Relaxed structures from a DFT study of these cases:
- a 2-atom Mg cluster on Rh(111)
- a single Mg adatom on Rh(111)
- a 3-atom Mg cluster on Rh(111)
- a 4-atom Mg cluster on Rh(111)
- a 5-atom Mg cluster on Rh(111)
- a 6-atom Mg cluster on Rh(111)

They can include metastable forms and reference structures, such as a clean host or a free molecule. Learned potentials proposed many of the starting structures, and made any amorphous part.

A slab (Mg5Rh64), relaxed in RPBE with the first 32 atoms held:
69
Lattice="10.9002 0 0 5.4501 9.4399 0 0 0 25.5347" pbc="T T F"
Rh 1.362 0.787 2.035
Rh 4.088 0.787 2.035
Rh 6.812 0.787 2.035
Rh 9.538 0.787 2.035
Rh 2.725 3.147 2.035
Rh 5.45 3.147 2.035
Rh 8.175 3.147 2.035
Rh 10.9 3.147 2.035
Rh 4.088 5.506 2.035
Rh 6.812 5.506 2.035
Rh 9.538 5.506 2.035
Rh 12.262 5.506 2.035
Rh 5.45 7.866 2.035
Rh 8.175 7.866 2.035
Rh 10.9 7.866 2.035
Rh 13.625 7.866 2.035
Rh 2.725 1.573 4.259
Rh 5.45 1.573 4.259
Rh 8.175 1.573 4.259
Rh 10.9 1.573 4.259
Rh 4.088 3.933 4.259
Rh 6.812 3.933 4.259
Rh 9.538 3.933 4.259
Rh 12.262 3.933 4.259
Rh 5.45 6.293 4.259
Rh 8.175 6.293 4.259
Rh 10.9 6.293 4.259
Rh 13.625 6.293 4.259
Rh 6.812 8.653 4.259
Rh 9.538 8.653 4.259
Rh 12.262 8.653 4.259
Rh 14.988 8.653 4.259
Rh 2.719 -0.001 6.45
Rh 5.44 0.003 6.429
Rh 8.188 0.007 6.425
Rh 9.53 7.075 6.426
Rh 12.26 7.07 6.429
Rh 1.364 2.361 6.464
Rh 4.094 2.366 6.452
Rh 6.811 2.373 6.459
Rh 9.534 2.358 6.456
Rh 2.734 4.722 6.451
Rh 5.467 4.73 6.503
Rh 8.165 4.716 6.464
Rh 10.897 4.715 6.45
Rh 4.098 7.072 6.459
Rh 6.804 7.073 6.464
Rh 16.347 9.437 6.456
Rh 6.803 0.723 8.604
Rh 4.085 0.785 8.643
Rh 2.723 3.145 8.647
Rh 9.589 5.539 8.639
Rh 12.26 5.505 8.643
Rh 8.229 7.895 8.639
Rh 10.897 7.864 8.627
Rh 13.565 7.89 8.604
Rh 1.366 0.794 8.656
Rh 9.53 0.782 8.668
Rh 5.431 3.111 8.721
Rh 8.2 3.119 8.684
Rh 10.908 3.145 8.657
Rh 4.047 5.508 8.721
Rh 5.439 7.901 8.684
Rh 6.836 5.52 8.752
Mg 6.903 2.003 10.792
Mg 8.521 4.639 10.824
Mg 14.725 7.338 10.792
Mg 6.916 7.42 10.824
Mg 5.308 4.638 10.893

A slab (Mg5Rh64, net moment 2.4 μB), relaxed in r2SCAN+rVV10 with the first 32 atoms held:
69
Lattice="10.7147 0 0 5.3573 9.2792 0 0 0 25.1" pbc="T T F"
Rh 1.339 0.774 2
Rh 4.019 0.774 2
Rh 6.696 0.774 2
Rh 9.376 0.774 2
Rh 2.679 3.093 2
Rh 5.357 3.093 2
Rh 8.036 3.093 2
Rh 10.715 3.093 2
Rh 4.019 5.412 2
Rh 6.696 5.412 2
Rh 9.376 5.412 2
Rh 12.054 5.412 2
Rh 5.357 7.732 2
Rh 8.036 7.732 2
Rh 10.715 7.732 2
Rh 13.393 7.732 2
Rh 2.679 1.546 4.187
Rh 5.357 1.546 4.187
Rh 8.036 1.546 4.187
Rh 10.715 1.546 4.187
Rh 4.019 3.866 4.187
Rh 6.696 3.866 4.187
Rh 9.376 3.866 4.187
Rh 12.054 3.866 4.187
Rh 5.357 6.186 4.187
Rh 8.036 6.186 4.187
Rh 10.715 6.186 4.187
Rh 13.393 6.186 4.187
Rh 6.696 8.506 4.187
Rh 9.376 8.506 4.187
Rh 12.054 8.506 4.187
Rh 14.733 8.506 4.187
Rh 5.363 0.003 6.348
Rh 10.708 0.003 6.348
Rh 1.34 2.31 6.338
Rh 4.016 2.31 6.338
Rh 5.358 4.646 6.335
Rh 10.713 4.646 6.335
Rh 6.703 6.949 6.331
Rh 9.368 6.949 6.331
Rh 12.058 6.966 6.343
Rh 14.728 6.966 6.344
Rh 2.678 0 6.359
Rh 8.035 0.01 6.383
Rh 6.701 2.316 6.35
Rh 9.37 2.316 6.35
Rh 8.035 4.627 6.361
Rh 13.393 4.646 6.351
Rh 1.343 0.774 8.524
Rh 4.011 0.774 8.524
Rh 2.677 3.092 8.503
Rh 5.306 3.123 8.478
Rh 10.763 3.123 8.479
Rh 4.017 5.419 8.515
Rh 6.694 5.41 8.513
Rh 9.375 5.41 8.513
Rh 12.052 5.418 8.515
Rh 5.395 7.708 8.478
Rh 8.035 7.724 8.501
Rh 10.674 7.707 8.478
Rh 6.674 0.763 8.57
Rh 9.395 0.763 8.57
Rh 8.035 3.111 8.556
Rh 13.392 7.721 8.566
Mg 6.458 2.477 10.646
Mg 9.612 2.476 10.646
Mg 11.807 8.34 10.666
Mg 14.975 8.338 10.666
Mg 8.034 0.771 12.543

A slab (Mg5Rh64), relaxed in RPBE with the first 32 atoms held:
69
Lattice="10.9002 0 0 5.4501 9.4399 0 0 0 25.5347" pbc="T T F"
Rh 1.362 0.787 2.035
Rh 4.088 0.787 2.035
Rh 6.812 0.787 2.035
Rh 9.538 0.787 2.035
Rh 2.725 3.147 2.035
Rh 5.45 3.147 2.035
Rh 8.175 3.147 2.035
Rh 10.9 3.147 2.035
Rh 4.088 5.506 2.035
Rh 6.812 5.506 2.035
Rh 9.538 5.506 2.035
Rh 12.262 5.506 2.035
Rh 5.45 7.866 2.035
Rh 8.175 7.866 2.035
Rh 10.9 7.866 2.035
Rh 13.625 7.866 2.035
Rh 2.725 1.573 4.259
Rh 5.45 1.573 4.259
Rh 8.175 1.573 4.259
Rh 10.9 1.573 4.259
Rh 4.088 3.933 4.259
Rh 6.812 3.933 4.259
Rh 9.538 3.933 4.259
Rh 12.262 3.933 4.259
Rh 5.45 6.293 4.259
Rh 8.175 6.293 4.259
Rh 10.9 6.293 4.259
Rh 13.625 6.293 4.259
Rh 6.812 8.653 4.259
Rh 9.538 8.653 4.259
Rh 12.262 8.653 4.259
Rh 14.988 8.653 4.259
Rh 1.361 2.351 6.44
Rh 4.089 2.351 6.439
Rh 5.452 4.726 6.437
Rh 10.899 4.726 6.437
Rh 13.625 4.727 6.448
Rh 6.817 7.071 6.434
Rh 9.534 7.071 6.434
Rh 12.268 7.088 6.447
Rh 14.983 7.088 6.447
Rh 2.725 0.001 6.457
Rh 5.455 0.003 6.451
Rh 8.175 0.01 6.48
Rh 10.895 0.003 6.451
Rh 6.818 2.357 6.454
Rh 9.533 2.357 6.454
Rh 8.175 4.706 6.46
Rh 2.725 3.146 8.633
Rh 5.399 3.178 8.625
Rh 10.951 3.178 8.626
Rh 4.088 5.51 8.647
Rh 6.81 5.505 8.644
Rh 9.54 5.504 8.644
Rh 12.262 5.51 8.647
Rh 5.489 7.841 8.626
Rh 10.861 7.84 8.626
Rh 8.175 7.86 8.631
Rh 1.369 0.789 8.658
Rh 4.08 0.788 8.658
Rh 6.789 0.776 8.701
Rh 9.561 0.776 8.7
Rh 8.175 3.174 8.701
Rh 13.625 7.848 8.709
Mg 6.593 2.481 10.826
Mg 9.756 2.479 10.826
Mg 12.039 8.529 10.846
Mg 15.209 8.529 10.846
Mg 8.174 0.79 12.822

A slab (Mg6Rh64), relaxed in PBEsol with the first 32 atoms held:
70
Lattice="10.692 0 0 5.346 9.2596 0 0 0 25.047" pbc="T T F"
Rh 1.336 0.772 1.996
Rh 4.01 0.772 1.996
Rh 6.682 0.772 1.996
Rh 9.356 0.772 1.996
Rh 2.673 3.087 1.996
Rh 5.346 3.087 1.996
Rh 8.019 3.087 1.996
Rh 10.692 3.087 1.996
Rh 4.01 5.401 1.996
Rh 6.682 5.401 1.996
Rh 9.356 5.401 1.996
Rh 12.028 5.401 1.996
Rh 5.346 7.716 1.996
Rh 8.019 7.716 1.996
Rh 10.692 7.716 1.996
Rh 13.365 7.716 1.996
Rh 2.673 1.543 4.178
Rh 5.346 1.543 4.178
Rh 8.019 1.543 4.178
Rh 10.692 1.543 4.178
Rh 4.01 3.858 4.178
Rh 6.682 3.858 4.178
Rh 9.356 3.858 4.178
Rh 12.028 3.858 4.178
Rh 5.346 6.173 4.178
Rh 8.019 6.173 4.178
Rh 10.692 6.173 4.178
Rh 13.365 6.173 4.178
Rh 6.682 8.488 4.178
Rh 9.356 8.488 4.178
Rh 12.028 8.488 4.178
Rh 14.702 8.488 4.178
Rh 5.332 0.009 6.3
Rh 8.034 0.009 6.299
Rh 1.337 2.315 6.345
Rh 4.014 2.318 6.34
Rh 6.683 2.326 6.332
Rh 9.352 2.318 6.34
Rh 2.678 4.632 6.34
Rh 10.688 4.633 6.34
Rh 4.02 6.939 6.332
Rh 9.347 6.939 6.333
Rh 12.029 6.928 6.3
Rh 5.347 9.255 6.34
Rh 8.019 9.255 6.34
Rh 5.355 4.635 6.359
Rh 8.012 4.635 6.359
Rh 6.683 6.936 6.36
Rh 6.684 0.722 8.425
Rh 10.738 7.742 8.425
Rh 13.323 7.743 8.425
Rh 1.339 0.782 8.492
Rh 4.014 0.772 8.501
Rh 9.356 0.772 8.502
Rh 2.667 3.083 8.493
Rh 5.332 3.058 8.532
Rh 8.037 3.058 8.532
Rh 10.702 3.083 8.492
Rh 3.978 5.403 8.532
Rh 9.392 5.404 8.531
Rh 12.031 5.405 8.501
Rh 5.33 7.746 8.532
Rh 8.039 7.746 8.532
Rh 6.685 5.402 8.578
Mg 6.687 1.905 10.604
Mg 14.345 7.147 10.604
Mg 9.711 7.154 10.604
Mg 5.104 4.489 10.694
Mg 8.265 4.491 10.694
Mg 6.683 7.228 10.694

A slab (Mg6Rh64), relaxed in PBEsol with the first 32 atoms held:
70
Lattice="10.692 0 0 5.346 9.2596 0 0 0 25.047" pbc="T T F"
Rh 1.336 0.772 1.996
Rh 4.01 0.772 1.996
Rh 6.682 0.772 1.996
Rh 9.356 0.772 1.996
Rh 2.673 3.087 1.996
Rh 5.346 3.087 1.996
Rh 8.019 3.087 1.996
Rh 10.692 3.087 1.996
Rh 4.01 5.401 1.996
Rh 6.682 5.401 1.996
Rh 9.356 5.401 1.996
Rh 12.028 5.401 1.996
Rh 5.346 7.716 1.996
Rh 8.019 7.716 1.996
Rh 10.692 7.716 1.996
Rh 13.365 7.716 1.996
Rh 2.673 1.543 4.178
Rh 5.346 1.543 4.178
Rh 8.019 1.543 4.178
Rh 10.692 1.543 4.178
Rh 4.01 3.858 4.178
Rh 6.682 3.858 4.178
Rh 9.356 3.858 4.178
Rh 12.028 3.858 4.178
Rh 5.346 6.173 4.178
Rh 8.019 6.173 4.178
Rh 10.692 6.173 4.178
Rh 13.365 6.173 4.178
Rh 6.682 8.488 4.178
Rh 9.356 8.488 4.178
Rh 12.028 8.488 4.178
Rh 14.702 8.488 4.178
Rh 0.001 -0.001 6.312
Rh 8.02 -0.001 6.311
Rh 1.349 2.317 6.308
Rh 4.01 2.306 6.344
Rh 6.671 2.318 6.307
Rh 9.356 2.324 6.332
Rh 2.678 4.634 6.348
Rh 5.341 4.634 6.348
Rh 8.026 4.636 6.326
Rh 10.685 4.636 6.327
Rh 4.01 6.938 6.336
Rh 6.687 6.943 6.345
Rh 12.025 6.942 6.345
Rh 9.356 6.956 6.372
Rh 8.026 9.248 6.352
Rh 10.687 9.248 6.351
Rh 6.732 0.8 8.449
Rh 1.291 0.799 8.453
Rh 4.013 0.792 8.542
Rh 9.358 0.786 8.492
Rh 2.679 3.084 8.497
Rh 5.344 3.085 8.497
Rh 7.991 3.067 8.477
Rh 10.723 3.066 8.477
Rh 6.69 5.347 8.481
Rh 12.023 5.346 8.483
Rh 9.357 5.384 8.526
Rh 5.313 7.758 8.475
Rh 13.402 7.759 8.472
Rh 4.011 5.409 8.555
Rh 7.989 7.711 8.588
Rh 10.728 7.71 8.587
Mg 2.468 0.269 10.626
Mg 5.571 0.262 10.625
Mg 9.356 3.736 10.575
Mg 6.207 6.666 10.601
Mg 12.542 6.654 10.601
Mg 9.369 6.842 10.729

A slab (Mg6Rh64), relaxed in PBEsol with the first 32 atoms held:
70
Lattice="10.692 0 0 5.346 9.2596 0 0 0 25.047" pbc="T T F"
Rh 1.336 0.772 1.996
Rh 4.01 0.772 1.996
Rh 6.682 0.772 1.996
Rh 9.356 0.772 1.996
Rh 2.673 3.087 1.996
Rh 5.346 3.087 1.996
Rh 8.019 3.087 1.996
Rh 10.692 3.087 1.996
Rh 4.01 5.401 1.996
Rh 6.682 5.401 1.996
Rh 9.356 5.401 1.996
Rh 12.028 5.401 1.996
Rh 5.346 7.716 1.996
Rh 8.019 7.716 1.996
Rh 10.692 7.716 1.996
Rh 13.365 7.716 1.996
Rh 2.673 1.543 4.178
Rh 5.346 1.543 4.178
Rh 8.019 1.543 4.178
Rh 10.692 1.543 4.178
Rh 4.01 3.858 4.178
Rh 6.682 3.858 4.178
Rh 9.356 3.858 4.178
Rh 12.028 3.858 4.178
Rh 5.346 6.173 4.178
Rh 8.019 6.173 4.178
Rh 10.692 6.173 4.178
Rh 13.365 6.173 4.178
Rh 6.682 8.488 4.178
Rh 9.356 8.488 4.178
Rh 12.028 8.488 4.178
Rh 14.702 8.488 4.178
Rh 2.682 0.003 6.341
Rh 5.338 0.003 6.34
Rh 1.339 2.319 6.313
Rh 6.681 2.319 6.313
Rh 9.356 2.319 6.334
Rh 2.683 4.621 6.315
Rh 5.337 4.621 6.315
Rh 8.022 4.636 6.328
Rh 10.69 4.636 6.328
Rh 4.01 6.942 6.349
Rh 6.687 6.948 6.337
Rh 9.356 6.945 6.346
Rh 12.025 6.948 6.337
Rh 5.35 9.252 6.33
Rh 13.363 9.252 6.33
Rh 4.01 2.3 6.359
Rh 1.293 0.806 8.459
Rh 6.727 0.806 8.458
Rh 9.356 0.771 8.479
Rh 2.628 3.103 8.487
Rh 5.392 3.104 8.487
Rh 8.027 3.092 8.487
Rh 10.685 3.092 8.489
Rh 4.01 5.399 8.494
Rh 6.644 5.385 8.458
Rh 9.356 5.39 8.539
Rh 12.068 5.385 8.458
Rh 5.343 7.722 8.51
Rh 8.008 7.697 8.522
Rh 10.705 7.697 8.523
Rh 13.37 7.722 8.511
Rh 4.011 0.769 8.601
Mg 4.012 2.59 10.597
Mg 7.788 6.004 10.648
Mg 10.924 6.001 10.648
Mg 7.603 9.197 10.65
Mg 11.113 9.196 10.651
Mg 9.357 7.752 12.565

A slab (Mg6Rh64, net moment 3.9 μB), relaxed in r2SCAN+rVV10 with the first 32 atoms held:
70
Lattice="10.7147 0 0 5.3573 9.2792 0 0 0 25.1" pbc="T T F"
Rh 1.339 0.774 2
Rh 4.019 0.774 2
Rh 6.696 0.774 2
Rh 9.376 0.774 2
Rh 2.679 3.093 2
Rh 5.357 3.093 2
Rh 8.036 3.093 2
Rh 10.715 3.093 2
Rh 4.019 5.412 2
Rh 6.696 5.412 2
Rh 9.376 5.412 2
Rh 12.054 5.412 2
Rh 5.357 7.732 2
Rh 8.036 7.732 2
Rh 10.715 7.732 2
Rh 13.393 7.732 2
Rh 2.679 1.546 4.187
Rh 5.357 1.546 4.187
Rh 8.036 1.546 4.187
Rh 10.715 1.546 4.187
Rh 4.019 3.866 4.187
Rh 6.696 3.866 4.187
Rh 9.376 3.866 4.187
Rh 12.054 3.866 4.187
Rh 5.357 6.186 4.187
Rh 8.036 6.186 4.187
Rh 10.715 6.186 4.187
Rh 13.393 6.186 4.187
Rh 6.696 8.506 4.187
Rh 9.376 8.506 4.187
Rh 12.054 8.506 4.187
Rh 14.733 8.506 4.187
Rh 5.34 0.009 6.31
Rh 8.053 0.009 6.31
Rh 6.697 2.331 6.348
Rh 12.054 6.94 6.31
Rh 4.028 6.953 6.348
Rh 9.365 6.954 6.348
Rh 1.339 2.32 6.371
Rh 4.02 2.322 6.358
Rh 9.373 2.322 6.358
Rh 2.682 4.64 6.358
Rh 5.365 4.644 6.378
Rh 8.027 4.644 6.377
Rh 10.711 4.64 6.358
Rh 6.696 6.949 6.377
Rh 5.358 9.276 6.358
Rh 8.035 9.275 6.358
Rh 6.696 0.719 8.445
Rh 10.761 7.759 8.445
Rh 13.346 7.759 8.445
Rh 1.339 0.779 8.522
Rh 4.02 0.77 8.524
Rh 9.371 0.771 8.524
Rh 2.672 3.089 8.522
Rh 10.719 3.089 8.522
Rh 12.053 5.416 8.524
Rh 5.341 3.061 8.561
Rh 8.051 3.062 8.561
Rh 3.983 5.414 8.561
Rh 6.696 5.412 8.608
Rh 9.409 5.415 8.561
Rh 5.337 7.761 8.561
Rh 8.054 7.761 8.561
Mg 6.698 1.907 10.615
Mg 9.73 7.166 10.615
Mg 14.374 7.163 10.615
Mg 5.118 4.5 10.71
Mg 8.274 4.502 10.71
Mg 6.695 7.235 10.71

A slab (Mg6Rh64), relaxed in RPBE with the first 32 atoms held:
70
Lattice="10.9002 0 0 5.4501 9.4399 0 0 0 25.5347" pbc="T T F"
Rh 1.362 0.787 2.035
Rh 4.088 0.787 2.035
Rh 6.812 0.787 2.035
Rh 9.538 0.787 2.035
Rh 2.725 3.147 2.035
Rh 5.45 3.147 2.035
Rh 8.175 3.147 2.035
Rh 10.9 3.147 2.035
Rh 4.088 5.506 2.035
Rh 6.812 5.506 2.035
Rh 9.538 5.506 2.035
Rh 12.262 5.506 2.035
Rh 5.45 7.866 2.035
Rh 8.175 7.866 2.035
Rh 10.9 7.866 2.035
Rh 13.625 7.866 2.035
Rh 2.725 1.573 4.259
Rh 5.45 1.573 4.259
Rh 8.175 1.573 4.259
Rh 10.9 1.573 4.259
Rh 4.088 3.933 4.259
Rh 6.812 3.933 4.259
Rh 9.538 3.933 4.259
Rh 12.262 3.933 4.259
Rh 5.45 6.293 4.259
Rh 8.175 6.293 4.259
Rh 10.9 6.293 4.259
Rh 13.625 6.293 4.259
Rh 6.812 8.653 4.259
Rh 9.538 8.653 4.259
Rh 12.262 8.653 4.259
Rh 14.988 8.653 4.259
Rh 5.436 0.008 6.418
Rh 8.19 0.008 6.417
Rh 12.263 7.063 6.417
Rh 1.363 2.36 6.464
Rh 4.093 2.362 6.457
Rh 6.813 2.371 6.454
Rh 9.532 2.362 6.457
Rh 2.73 4.723 6.457
Rh 5.458 4.725 6.481
Rh 8.166 4.725 6.48
Rh 10.895 4.723 6.458
Rh 4.098 7.074 6.454
Rh 6.812 7.069 6.48
Rh 9.527 7.074 6.453
Rh 5.45 9.434 6.457
Rh 8.175 9.433 6.457
Rh 6.812 0.732 8.593
Rh 10.947 7.893 8.594
Rh 13.577 7.894 8.593
Rh 1.362 0.795 8.651
Rh 4.09 0.784 8.659
Rh 9.533 0.784 8.659
Rh 2.716 3.142 8.651
Rh 5.43 3.115 8.701
Rh 8.194 3.115 8.701
Rh 10.907 3.142 8.651
Rh 4.05 5.505 8.701
Rh 6.812 5.506 8.75
Rh 9.574 5.505 8.701
Rh 12.262 5.51 8.659
Rh 5.432 7.899 8.701
Rh 8.191 7.898 8.701
Mg 6.814 1.97 10.799
Mg 9.873 7.276 10.8
Mg 14.648 7.273 10.799
Mg 5.214 4.583 10.896
Mg 8.409 4.584 10.896
Mg 6.811 7.351 10.896

A slab (Mg6Rh64, net moment 3.2 μB), relaxed in r2SCAN+rVV10 with the first 32 atoms held:
70
Lattice="10.7147 0 0 5.3573 9.2792 0 0 0 25.1" pbc="T T F"
Rh 1.339 0.774 2
Rh 4.019 0.774 2
Rh 6.696 0.774 2
Rh 9.376 0.774 2
Rh 2.679 3.093 2
Rh 5.357 3.093 2
Rh 8.036 3.093 2
Rh 10.715 3.093 2
Rh 4.019 5.412 2
Rh 6.696 5.412 2
Rh 9.376 5.412 2
Rh 12.054 5.412 2
Rh 5.357 7.732 2
Rh 8.036 7.732 2
Rh 10.715 7.732 2
Rh 13.393 7.732 2
Rh 2.679 1.546 4.187
Rh 5.357 1.546 4.187
Rh 8.036 1.546 4.187
Rh 10.715 1.546 4.187
Rh 4.019 3.866 4.187
Rh 6.696 3.866 4.187
Rh 9.376 3.866 4.187
Rh 12.054 3.866 4.187
Rh 5.357 6.186 4.187
Rh 8.036 6.186 4.187
Rh 10.715 6.186 4.187
Rh 13.393 6.186 4.187
Rh 6.696 8.506 4.187
Rh 9.376 8.506 4.187
Rh 12.054 8.506 4.187
Rh 14.733 8.506 4.187
Rh 1.342 2.323 6.325
Rh 6.694 2.323 6.325
Rh 2.69 4.63 6.329
Rh 5.346 4.63 6.329
Rh 8.038 4.645 6.343
Rh 10.713 4.646 6.344
Rh 5.36 9.27 6.349
Rh 13.391 9.27 6.348
Rh 2.687 0.002 6.356
Rh 5.349 0.003 6.356
Rh 4.018 2.305 6.381
Rh 9.375 2.324 6.354
Rh 4.018 6.957 6.372
Rh 6.701 6.961 6.353
Rh 9.375 6.96 6.361
Rh 12.049 6.961 6.353
Rh 1.296 0.809 8.481
Rh 6.74 0.809 8.481
Rh 9.375 0.772 8.508
Rh 2.631 3.111 8.514
Rh 5.405 3.111 8.513
Rh 8.041 3.101 8.513
Rh 10.71 3.101 8.512
Rh 4.018 5.408 8.519
Rh 6.659 5.395 8.483
Rh 12.092 5.395 8.483
Rh 5.355 7.737 8.537
Rh 8.024 7.712 8.549
Rh 10.726 7.712 8.549
Rh 13.395 7.737 8.536
Rh 4.018 0.767 8.627
Rh 9.375 5.405 8.569
Mg 4.019 2.588 10.611
Mg 7.802 6.021 10.669
Mg 10.948 6.019 10.669
Mg 7.622 9.221 10.667
Mg 11.13 9.22 10.667
Mg 9.376 7.771 12.588

A slab (Mg6Rh64), relaxed in RPBE with the first 32 atoms held:
70
Lattice="10.9002 0 0 5.4501 9.4399 0 0 0 25.5347" pbc="T T F"
Rh 1.362 0.787 2.035
Rh 4.088 0.787 2.035
Rh 6.812 0.787 2.035
Rh 9.538 0.787 2.035
Rh 2.725 3.147 2.035
Rh 5.45 3.147 2.035
Rh 8.175 3.147 2.035
Rh 10.9 3.147 2.035
Rh 4.088 5.506 2.035
Rh 6.812 5.506 2.035
Rh 9.538 5.506 2.035
Rh 12.262 5.506 2.035
Rh 5.45 7.866 2.035
Rh 8.175 7.866 2.035
Rh 10.9 7.866 2.035
Rh 13.625 7.866 2.035
Rh 2.725 1.573 4.259
Rh 5.45 1.573 4.259
Rh 8.175 1.573 4.259
Rh 10.9 1.573 4.259
Rh 4.088 3.933 4.259
Rh 6.812 3.933 4.259
Rh 9.538 3.933 4.259
Rh 12.262 3.933 4.259
Rh 5.45 6.293 4.259
Rh 8.175 6.293 4.259
Rh 10.9 6.293 4.259
Rh 13.625 6.293 4.259
Rh 6.812 8.653 4.259
Rh 9.538 8.653 4.259
Rh 12.262 8.653 4.259
Rh 14.988 8.653 4.259
Rh 1.365 2.361 6.432
Rh 6.81 2.361 6.432
Rh 9.538 2.364 6.449
Rh 2.734 4.711 6.434
Rh 5.441 4.711 6.434
Rh 8.178 4.727 6.447
Rh 10.897 4.727 6.447
Rh 5.455 9.432 6.447
Rh 13.621 9.431 6.447
Rh 2.734 0.003 6.46
Rh 5.441 0.004 6.46
Rh 4.088 2.347 6.477
Rh 4.088 7.077 6.469
Rh 6.817 7.082 6.454
Rh 9.538 7.081 6.466
Rh 12.258 7.081 6.454
Rh 1.316 0.82 8.631
Rh 6.859 0.819 8.631
Rh 9.538 0.785 8.636
Rh 2.674 3.165 8.648
Rh 5.501 3.165 8.649
Rh 8.183 3.151 8.645
Rh 10.892 3.152 8.645
Rh 6.777 5.489 8.627
Rh 12.298 5.489 8.628
Rh 4.088 5.502 8.655
Rh 9.537 5.494 8.712
Rh 8.159 7.849 8.683
Rh 10.918 7.848 8.681
Rh 5.446 7.871 8.669
Rh 13.63 7.871 8.669
Rh 4.087 0.791 8.768
Mg 4.086 2.642 10.788
Mg 7.956 6.178 10.851
Mg 11.113 6.182 10.851
Mg 7.837 9.378 10.853
Mg 11.231 9.378 10.852
Mg 9.533 7.886 12.895
